SrTiSi3O9 in P-6c2; r2SCAN meta-GGA; ordinary refractive index: 1.736; n (E ∥ c): 1.801
KSn$_4$(PO$_4$)$_3$ in No. 161; r2SCAN meta-GGA; ordinary refractive index: 1.816; n (E ∥ c): 1.805
BaZn$_2$(BO$_3$)$_2$ in No. 19; r2SCAN meta-GGA; refractive index for light polarized along the a axis: 1.768; refractive index for light polarized along the b axis: 1.718; n (E ∥ c): 1.764
ZnBeTe2 in Pmn21; r2SCAN meta-GGA; refractive index for light polarized along the a axis: 2.681; refractive index for light polarized along the b axis: 2.715; n (E ∥ c): 2.703
BeSO4 in I-4; r2SCAN meta-GGA; ordinary refractive index: 1.528; n (E ∥ c): 1.536
Na$_3$MoO$_3$N in No. 31; r2SCAN meta-GGA; refractive index for light polarized along the a axis: 1.626; refractive index for light polarized along the b axis: 1.610; n (E ∥ c): 1.722
BaAlSi5O2N7 in P1; r2SCAN meta-GGA; index of refraction (polarization at polar angle 44° from z, azimuth 86° from x): 1.921; index of refraction (polarization at polar angle 51° from z, azimuth −63° from x): 1.935; index of refraction (polarization at polar angle 74° from z, azimuth −167° from x): 1.959
MgCu2SiTe3S in Cm, no. 8; r2SCAN and r2SCAN+rVV10; index of refraction (polarization at polar angle 89° from z, azimuth 180° from x): 2.813; refractive index for light polarized along the b axis: 2.911; index of refraction (polarization at polar angle 1° from z, azimuth 0° from x): 3.014
Ag$_2$AlAsSe$_4$ in No. 82; r2SCAN and r2SCAN+rVV10; ordinary refractive index: 3.006; n (E ∥ c): 2.974
Tb3WO6(BO3) in P63; r2SCAN meta-GGA; ordinary refractive index: 2.023; n (E ∥ c): 2.050
MgGaAlTeSe$_3$ in No. 1; r2SCAN and r2SCAN+rVV10; index of refraction (polarization at polar angle 85° from z, azimuth 52° from x): 2.401; index of refraction (polarization at polar angle 74° from z, azimuth −39° from x): 2.415; index of refraction (polarization at polar angle 17° from z, azimuth 158° from x): 2.466
Na$_3$VO$_3$S in No. 161; r2SCAN meta-GGA; ordinary refractive index: 1.719; n (E ∥ c): 1.864
CsVO$_2$(SeO$_3$) in No. 4; r2SCAN meta-GGA; refractive index for light polarized along the b axis: 1.743; index of refraction (polarization at polar angle 80° from z, azimuth 180° from x): 1.746; index of refraction (polarization at polar angle 10° from z, azimuth 0° from x): 1.804
Cd$_3$BeS$_4$ in No. 121; r2SCAN meta-GGA; ordinary refractive index: 2.337; n (E ∥ c): 2.317
Ag2ZnSiS4 in Pc; r2SCAN meta-GGA; refractive index for light polarized along the b axis: 2.377; index of refraction (polarization at polar angle 5° from z, azimuth 180° from x): 2.412; index of refraction (polarization at polar angle 85° from z, azimuth 0° from x): 2.443
NaLiCO$_3$ in No. 189; r2SCAN meta-GGA; ordinary refractive index: 1.541; n (E ∥ c): 1.399